Calculated properties

HfGa [Pbcm] was studied in r2SCAN meta-GGA, where its reflectance at 450 nm equals 47 %, its reflectance at 550 nm equals 51 %, its reflectance at 633 nm equals 53 % and its reflectance at 650 nm equals 53 %.

Ta6NiRu5 [Immm] was studied in r2SCAN meta-GGA, where its reflectance at 450 nm equals 56 %, its reflectance at 550 nm equals 52 %, its reflectance at 633 nm equals 53 % and its reflectance at 650 nm equals 53 %.

CaLa2Pt [Cmcm] was studied in r2SCAN meta-GGA, where its reflectance at 450 nm equals 49 %, its reflectance at 550 nm equals 62 %, its reflectance at 633 nm equals 61 % and its reflectance at 650 nm equals 62 %.

Ti4Zn2CN [P-3m1] was studied in r2SCAN meta-GGA, where its reflectance at 450 nm equals 48 %, its reflectance at 550 nm equals 43 %, its reflectance at 633 nm equals 46 % and its reflectance at 650 nm equals 48 %.

ZrAl2B6 [P6/mmm] was studied in r2SCAN meta-GGA, where its reflectance at 450 nm equals 45 %, its reflectance at 550 nm equals 46 %, its reflectance at 633 nm equals 54 % and its reflectance at 650 nm equals 55 %.

HfSn2 [Cmcm] was studied in r2SCAN meta-GGA, where its reflectance at 450 nm equals 55 %, its reflectance at 550 nm equals 55 %, its reflectance at 633 nm equals 56 % and its reflectance at 650 nm equals 56 %.

CaMgCuGe2 [I-4m2] was studied in r2SCAN meta-GGA, where its reflectance at 450 nm equals 49 %, its reflectance at 550 nm equals 46 %, its reflectance at 633 nm equals 43 % and its reflectance at 650 nm equals 43 %.

Within r2SCAN meta-GGA, SrCu6Sn2 [P4/mmm] is found to have a reflectance at 450 nm of 54 %, a reflectance at 550 nm of 63 %, a reflectance at 633 nm of 63 % and a reflectance at 650 nm of 64 %.

CaRh2Al [P4/mmm] was studied in r2SCAN meta-GGA, where its reflectance at 450 nm equals 49 %, its reflectance at 550 nm equals 58 %, its reflectance at 633 nm equals 60 % and its reflectance at 650 nm equals 59 %.

CaYAu4 [Amm2] was studied in r2SCAN meta-GGA, where its reflectance at 450 nm equals 44 %, its reflectance at 550 nm equals 62 %, its reflectance at 633 nm equals 61 % and its reflectance at 650 nm equals 60 %.

Within r2SCAN meta-GGA, UTl3 [Pm-3m] is found to have a reflectance at 450 nm of 61 %, a reflectance at 550 nm of 69 %, a reflectance at 633 nm of 72 % and a reflectance at 650 nm of 72 %.

Pd6GaAl [P4/mmm] was studied in r2SCAN meta-GGA, where its reflectance at 450 nm equals 62 %, its reflectance at 550 nm equals 65 %, its reflectance at 633 nm equals 62 % and its reflectance at 650 nm equals 62 %.